{"compound": "gas-phase ligand exchange AlH(CH₃)₂ + CH₃CH(CH₃)OH → AlH(CH₃CH(CH₃)O)(CH₃) + CH₄", "method": "PBE0-D3(BJ)//ωB97X-D3(BJ)", "remark": "the same calculation in ωB97M-V missed its lab check on activation energies", "ΔH‡(298 K) relative to separated reactants on the singlet surface [kJ mol⁻¹]": -33.0}
{"compound": "bilayer of BiTeBr (Br-Bi-Te from the bottom) on BiTeBr (Te-Bi-Br from the bottom) sliding from AbC AcB to AbC BaC stacking", "system": "site letters run upward through the stack, cations lowercase and anions uppercase", "method": "DFT (LDA)", "remark": "not checked against measurements", "2D stiffness coefficient C11 of a single layer [N/m]": 30.6, "2D stiffness coefficient C12 of a single layer [N/m]": 8.3}
{"compound": "amorphous In-Zn mixed oxide with a molar In-to-Zn ratio of 1:5", "system": "Zn atom (bonded to 4 O at 1.85 to 2.04 Å), quenched structure 3, no defects", "method": "r2SCAN with semicore states", "remark": "such values missed their lab check; a learned potential made the glass; the sign means little, as η is near 1", "⁶⁷Zn quadrupolar coupling constant C_Q [MHz]": -22.2}
{"compound": "amorphous Si2N2O", "system": "reaction Si-N + CH3OH → Si-OCH3 + H-N of one molecule with one Si-N bond, at one 1.72 Å bond picked as typical, with the attacked Si bonded to 4 N, and the leaving N to 3 Si at angles of 118° and 128° to the bond", "method": "r2SCAN+rVV10", "remark": "a learned potential made the glass; other bonds change too; the attacked bond doesn't fully break", "ZPE correction to the barrier measured from the separated reactants (free gas and empty glass) [eV]": 0.07, "ZPVE contribution to the reaction energy ΔEr (w.r.t. the gas-phase reactant and guest-free glass) [eV]": 0.20}